Calculated properties

Ag1 Cu7 (Cmmm), Li incorporated on the Ag sublattice, site fraction 1/4
functional: DFT (r2SCAN)
substitutional energy: -0.44 eV

glaserite-type Rb₃NaRu₂O₈, Cl incorporated on the O sublattice (2-fold site), site fraction 1/24
functional: DFT (PBEsol)
computed largest E_g near the Fermi energy: 0.215 eV
computed ε(lowest unoccupied) − ε(highest occupied): 0.215 eV

Cu1 Ge1 Sr1 (110) surface (I4₁md), 6.1-Å-thick slab
functional: DFT (PBEsol)
γ_surf: 0.91 J m-2

C1 Ge1 Si1 (100) surface (I4̄m2), 6.6-Å-thick slab
functional: hybrid DFT (HSE06)
remark: doubtful
workfunction: 4.48 eV

Al2 Cr2 V3 (R3̄m)
functional: DFT (r2SCAN)
remark: doubtful
cell volume per atom: 13.7 A^3/atom

As7 B2 Ga2 In4 N1 (P1), two solute atoms near each other
functional: r2SCAN+D3(BJ)
remark: doubtful: the reference from which the result counts may be unsound
energy change ΔE on forming the pair from isolated defects: -0.074 eV

Sr8Ag (I4/mmm)
functional: TM
near-Fermi-level density of states (DOS, window half-width ≈ 0.2 eV): 1.147 states/eV per atom

Ag2 Al1 (P6̄2m), neutral missing Al atom (site 1 of 2), Al-rich limit, 27-atom supercell
functional: r2SCAN+SOC
remark: doubtful: it includes the strain energy of another functional's geometry
formation enthalpy: 0.36 eV

Br2 F3 Tl5 (010) surface (C2/m), 6.4-Å-thick slab
functional: DFT (PBEsol)
computed band-gap energy: 2.30 eV

SiSn (Cm), Bi substituting for Sn (site 5 of 5), 1 in 15
functional: DFT (PBEsol)
remark: doubtful
substitutional energy: 0.92 eV

TiPt2Cu (P4/mmm), (110) surface, 9.1 Å film
functional: hybrid DFT (HSE06)
workfunction: 4.78 eV

S5 Se1 Zn6 (P31m)
functional: DFT (PBEsol)
computed E_g^dir: 1.972 eV